| formula | space group | system | functional | remark | result |
|---|---|---|---|---|---|
| Cr₃Si₄(110) surface | I4/mmm, tetragonal | 6.4 Å film | r2SCAN+rVV10 | - | calculated band gap 0.0 eV |
| CdHg₂Te₃ | I4̄m2, tetragonal | - | DFT-HSE06 | - | calculated smallest direct gap 0.363 eV |
| A-site-ordered perovskite NaCu₃V₄O₁₂ | - | Ni replacing Cu, 1 in 6 | DFT-PBEsol | - | density of states within about 0.4 eV of the Fermi level 0.416 states/eV per atom; spin polarisation near the Fermi level -8.61 %; net spin moment of the cell 0.621 μB; largest spin moment on one atom 0.363 μB |
| YGa₆AlN₈ | P4̄2m, tetragonal | - | DFT-HSE06 | - | lattice constant a 4.579 Å; lattice constant c 9.146 Å |
| MnFeGa | I4mm | (110) surface, 5.5 Å film | PBEsol+DMFT | - | calculated band gap 0.0 eV |
| B2 RhGa(110) surface | Pm3̄m, cubic | 10.6 Å film | GAM | - | work function 4.6 eV |
| NbIr₂Rh | P4/mmm, tetragonal | neutral Rh-on-Ir antisite, 32-atom cell, from the pure elements | DFT-PBEsol | - | defect formation energy 0.1 eV |
| CaLa₂Pt₂(100) surface | P4/mbm, tetragonal | 11.9 Å film | DFT-r2SCAN | - | surface energy 1.0 J/m² |
| Hf₃Ru₂Ir | P4/mmm, tetragonal | - | r2SCAN-L | - | density of states within about 0.4 eV of the Fermi level 0.549 states/eV per atom |
| Nb3Mo2CrN6 | C2/m | - | DFT-PBEsol | not the ground state; doubtful | density of states within about 0.4 eV of the Fermi level 0.454 states/eV per atom |
| CaMg14Zr | P4/mmm | neutral Mg vacancy (site 2 of 5), 32-atom cell, from the pure elements | MACE-MPA-0 (machine-learned potential) | - | defect formation energy 0.8 eV |
| Ti₁₀Ge₇ | P3̄1m, trigonal | - | HSE03 | - | density of states within about 0.4 eV of the Fermi level 0.559 states/eV per atom |
| NbRu5Si4 | P4/mmm | (101) surface, 8.6 Å film | DFT-HSE06 | doubtful: it includes the strain energy of another functional's geometry | surface energy 2.9 J/m² |
| TiGeO₄(001) surface | P2₁/c, monoclinic | 9.8 Å film | DFT-PBEsol | - | surface energy 1.2 J/m² |
| Au₂Zn₂Al(010) surface | Cmc2₁, orthorhombic | 13.7 Å film | DFT-r2SCAN | - | work function 4.4 eV |
| Ba₂Pt₃PdGa₄ | C222, orthorhombic | neutral Pd-on-Ga antisite (site 1 of 3), 30-atom cell, from the pure elements | r2SCAN+SOC | doubtful: it includes the strain energy of another functional's geometry | defect formation energy 0.6 eV |
| PtPdNi₂(112̄0) surface | R3̄m, rhombohedral | 8.0 Å film | DFT-PBEsol | - | surface energy 2.3 J/m² |
| CsO₃ (cesium ozonide) | P2₁/c, monoclinic | (001) surface, 7.7 Å film | DFT-PBEsol | doubtful: the cells may differ in a second way, such as a distortion that only some of them made, so their differences needn't come from the stated change | electron affinity 3.3 eV |
| Mo₂Cr₃C₂ | C2/m, monoclinic | - | PET-OMat-S (machine-learned potential) | - | bulk modulus 298 GPa |
| YTaN₂ | Pnma, orthorhombic | La replacing Y, 1 in 8 | DFT-PBEsol | - | density of states within about 0.4 eV of the Fermi level 0.255 states/eV per atom |
| AgIn₃(112̄0) surface | P6̄m2, hexagonal | 9.7 Å film | DFT-HSE06 | doubtful: the cells may differ in a second way, such as a distortion that only some of them made, so their differences needn't come from the stated change | work function 3.9 eV |
| Sr₂CdTeO₆ | C2/m, monoclinic | neutral interstitial Li atom, 30-atom cell, from the pure elements | DFT (LDA) | doubtful: it includes the strain energy of another functional's geometry | defect formation energy -0.2 eV |
| MgPtAgGa(110) surface | F4̄3m, cubic | 4.5 Å film | DFT-PBEsol | - | surface energy 1.0 J/m² |
| GdH₂O₂Cl | P2₁/m, monoclinic | neutral Gd vacancy, 24-atom cell | DFT-PBEsol | - | mean outward shift of the defect site's first shell of neighbours 0.330 Å; largest shift of a host atom 1.270 Å |